Computed values

With r2SCAN meta-GGA, we obtain for Rh4Zn2GaSi in P4/mmm, no. 123 a bare intraband plasma frequency ħω_p of 4.88 eV, a lowest plasmon excitation energy of 19.92 eV, an opaque-surface solar absorptance α_sol of 47 %, a VLT (10 nm film) of 25 %, an energy width ΔE of the hyperbolic window of 0.00 eV and a mean ε2 over 800–2500 nm (interband only, no Drude term) of 18.
Calculations on RbCoRuCl6 in C2, no. 5 with HSE06 hybrid DFT yield a theoretical Eg (direct) of 2.11 eV.
With r2SCAN+U+rVV10, we obtain for C3H9F6N3O2V2 in P2221 a maximum spin moment within an atomic sphere of 0.73 μB and a ΔE (lowest non-altermagnetic order minus lowest altermagnetic order) of -8.8 meV per magnetic atom.
Calculations on CaBO2(OH) in P21/c, no. 14 with r2SCAN meta-GGA yield a bulk/shear modulus ratio of 2.22, a speed of longitudinal sound waves of 6.92 km s⁻¹, a shear-wave speed cs of 3.67 km s⁻¹, a mean sound velocity vm of 4.11 km s⁻¹, a Debye characteristic temperature of 557 K and a glass limit of κ_lat of 1.6 W/mK.
Calculations on CaZn4 in I4/mmm, no. 139 with r2SCAN meta-GGA yield a volume per atom of 18 Å³ per atom.
With r2SCAN meta-GGA, we obtain for Ba3CaNi in Pm-3m, no. 221 a n(Ba 5p) per atom summed over filled states of 6.0, a Ba 5p-band center vs. EF (occupied states) of -14.21 eV, a n(Ni 3d) per atom summed over filled states of 9.2 and a Ni 3d-band center vs. EF (occupied states) of -1.39 eV.
Calculations on Rb3PuCl6 in P21/c with r2SCAN+rVV10 shifted to the HSE06 gap yield a static index of refraction (electronic only) of 1.57, an electronic contribution to the dielectric constant of 2.46, an index of refraction at 589 nm of 1.58, a birefringence Δn at long wavelengths of 0.004, a birefringence (λ = 589 nm) of 0.004 and a constringence of 58.
With r2SCAN+rVV10, we obtain for KLiInCl3 in P21/m, no. 11 a closest Li–Cl contact distance of 2.31 Å, a closest In–Cl contact distance of 2.76 Å and a closest K–Cl contact distance of 3.07 Å.
With r2SCAN meta-GGA, we obtain for Y2Pt2In3 in C2/m a ⟨V_Bader⟩(Y) of 16.2 Å3, a ⟨V_Bader⟩(Pt) of 27.4 Å3 and a ⟨V_Bader⟩(In) of 22.6 Å3.
Calculations on CaLa2PdIn3Ge2 in Amm2, no. 38 with r2SCAN meta-GGA yield a real part ε1 of the complex permittivity for 633 nm light of 2.7 and an imaginary dielectric function ε2(633 nm) of 25.
Calculations on 1T-TiSe2 in P-3m1, no. 164 with r2SCAN+rVV10 yield a ratio of absorption cross-section to particle volume for a small sphere suspended in water at wavelengths of 400 to 700 nm of 15 μm²/μm³ and a ratio of absorption cross-section to particle volume for a small sphere suspended in water at wavelengths of 700 to 1350 nm of 4.1 μm²/μm³.
With r2SCAN+rVV10 shifted to the HSE06 gap, we obtain for HgTaI6 in C2/m, no. 12 an absorption threshold for vertical transitions at α = 10 μm⁻¹ of 1.25 eV and a η_max of an ideal 0.5 μm thick solar cell (direct transitions only) of 31.3 %.
Calculations on K2NaBiCl6 in P21/c with r2SCAN+rVV10 yield a formation energy from the elements of -1.9 eV/atom.
Calculations on Cs6Ni5F16 in Cmce with r2SCAN+U shifted to the HSE06 gap yield an a-axis refractive index at 589 nm of 1.54, a b-axis refractive index at 589 nm of 1.55 and a refractive index along the c axis at 589 nm of 1.55.
Calculations on SrAu2In3 in C2/m, no. 12 with r2SCAN meta-GGA yield a volume per atom of 25 Å³ per atom.
With r2SCAN meta-GGA, we obtain for Ca2RuIr3Si4 in P-4m2, no. 115 (remark: metallic, and in good metals electrons carry most of the heat) a bulk/shear modulus ratio of 3.00, a speed of longitudinal sound waves of 5.18 km s⁻¹, a shear-wave speed cs of 2.49 km s⁻¹, a mean sound velocity vm of 2.80 km s⁻¹, a Debye characteristic temperature of 326 K and a glass limit of κ_lat of 0.86 W/mK.
Calculations on TmAc2ScS6 in P21/c, no. 14 with r2SCAN shifted to the HSE06 gap yield a static index of refraction (electronic only) of 2.44, an electronic contribution to the dielectric constant of 5.96, an index of refraction at 589 nm of 2.58, a birefringence Δn at long wavelengths of 0.025, a birefringence (λ = 589 nm) of 0.033 and a constringence of 13.
Calculations on MnSnVCl6 in P-31c with r2SCAN+U+rVV10 shifted to the HSE06 gap yield a static index of refraction (electronic only) of 2.00, an electronic contribution to the dielectric constant of 4.00, an index of refraction at 589 nm of 2.07, a birefringence Δn at long wavelengths of 0.003, a birefringence (λ = 589 nm) of 0.009 and a constringence of 18.
Calculations on Ba2Co(SeO3)2Cl2 in Pnnm, no. 58 with r2SCAN+U yield a bulk/shear modulus ratio of 2.18, a speed of longitudinal sound waves of 4.31 km s⁻¹, a shear-wave speed cs of 2.30 km s⁻¹, a mean sound velocity vm of 2.57 km s⁻¹, a Debye characteristic temperature of 293 K and a glass limit of κ_lat of 0.73 W/mK.
Calculations on LaCuW2O8 in P-1, no. 2 with r2SCAN + SOC yield a spin-orbit-induced spin splitting in the valence band of 0.00 meV, a spin-splitting coefficient αVB of 0.00 eV Å, a SOC-induced conduction-band spin splitting of 0.00 meV and a linear spin-splitting coefficient of the conduction band of 0.00 eV Å.
Calculations on FeC4PH12Br4 in F-43m, no. 216 with r2SCAN+rVV10 yield an average electron effective mass of 20.00 m_e.
With r2SCAN meta-GGA, we obtain for La8Nb7O22 in Ccc2, no. 37 a calculated density of 7.10 g/cc.
Calculations on K2ThF7 in C2/c, no. 15 with r2SCAN meta-GGA yield a magnetization M of 0.1 μB/atom.
Calculations on TbCuB5O10 in Ibam, no. 72 with r2SCAN meta-GGA yield an elastic constant C11 of 124 GPa, an elastic constant C12 of 67.6 GPa, an elastic constant C13 of 50.1 GPa, an elastic constant C22 of 304 GPa, an elastic constant C23 of 185 GPa and an elastic constant C33 of 474 GPa.